Simulation summary

monoclinic As1 Ba1 Pt2 Sb1 [P2₁/m, #11] by PET-OMAD-S (machine-learned potential) => wavenumber of the lowest-lying optical phonon at the Brillouin zone centre (negative if imaginary) 41.38 cm^-1
monoclinic Ga2 La1 Sr1 [P2₁/m, #11] by MACE-MPA-0 (machine-learned potential) => wavenumber of the lowest-lying optical phonon at the Brillouin zone centre (negative if imaginary) 52.64 cm^-1
monoclinic C1 N2 Nb3 [P2₁, #4] by MACE-MPA-0 (machine-learned potential) => wavenumber of the lowest-lying optical phonon at the Brillouin zone centre (negative if imaginary) 122.6 cm^-1
monoclinic Bi1 Ga1 O3 [P2₁/c, #14] by GGA-PBEsol => wavenumber of the lowest-lying optical phonon at the Brillouin zone centre (negative if imaginary) 39.91 cm^-1
Hf2Se3 [P21/m] by GGA-PBEsol => wavenumber of the lowest-lying optical phonon at the Brillouin zone centre (negative if imaginary) 59.46 cm^-1
orthorhombic Hf2 Ir1 Si2 [Immm, #71] by PET-MAD-S 1.6 (machine-learned potential) => wavenumber of the lowest-lying optical phonon at the Brillouin zone centre (negative if imaginary) 107.7 cm^-1
monoclinic Cl4 K1 O1 Os1 [C2/m, #12] by rVV10 => wavenumber of the lowest-lying optical phonon at the Brillouin zone centre (negative if imaginary) 75.38 cm^-1
monoclinic Cr1 Ru5 [Cm, #8] by GGA-PBEsol => wavenumber of the lowest-lying optical phonon at the Brillouin zone centre (negative if imaginary) 134.9 cm^-1
rhombohedral Ag8 Cu1 [R3̄, #148] by GGA-PBEsol => wavenumber of the lowest-lying optical phonon at the Brillouin zone centre (negative if imaginary) 64.83 cm^-1
rhombohedral Hg1 In4 P4 S1 [R3m, #160] by GGA-PBEsol => wavenumber of the lowest-lying optical phonon at the Brillouin zone centre (negative if imaginary) 24.45 cm^-1
rhombohedral Ta5 W2 [R3̄m, #166] by PET-OMAD-S (machine-learned potential) => wavenumber of the lowest-lying optical phonon at the Brillouin zone centre (negative if imaginary) 87.34 cm^-1
monoclinic O4 Ru1 Zn1 [P2/c, #13] by SevenNet-0 (machine-learned potential) => wavenumber of the lowest-lying optical phonon at the Brillouin zone centre (negative if imaginary) 95.86 cm^-1
hexagonal ordered Cs₀.₅Rb₀.₅YSe₂ [P6̄m2, #187] by GGA-PBEsol => wavenumber of the lowest-lying optical phonon at the Brillouin zone centre (negative if imaginary) 36.76 cm^-1
Ta3Nb3Pt2 [R32] by GGA-PBEsol => wavenumber of the lowest-lying optical phonon at the Brillouin zone centre (negative if imaginary) 71.27 cm^-1
trigonal Ra1 S3 Sr2 [P3̄m1, #164] by PET-MAD-S 1.6 (machine-learned potential) => wavenumber of the lowest-lying optical phonon at the Brillouin zone centre (negative if imaginary) 64.80 cm^-1
trigonal Cu7 Pd2 [P3̄1m, #162] by MACE-MPA-0 (machine-learned potential) => wavenumber of the lowest-lying optical phonon at the Brillouin zone centre (negative if imaginary) 85.96 cm^-1